Calculations on PH₃ adsorbate on fluorinated MgO(111), σ(bridging F) = 13.1 nm⁻² (1.09 intact molecules per nm²) with r2SCAN+rVV10 yield a Bader charge on the adsorbate (net, positive for electron loss) of 0.01 e and a ΔE_vac on adsorption of -0.06 eV.
With LAK on r2SCAN geometries, we obtain for SiGe (F-43m) with Mn on 1.56% of the Si sites (3.7×10²⁰ cm⁻³) (ordered alloy, periodic array of neutral dopants, at the undoped r2SCAN lattice, no spin-orbit coupling) (remark: not checked against measurements) a v_doped/v_undoped (conduction band velocity, supercell folding corrected, at the filling level for one electron per dopant) of 0.98, an unfolded conduction-band spectral weight at the Fermi level expected for one electron per dopant of 94 %, a projection of the conduction band onto Mn atoms at the Fermi energy for one electron per dopant atom of 5.8 % and a wavefunction weight of the undoped conduction band on the replaced atom, at the nominal Fermi level for one electron per impurity atom of 0.7 %.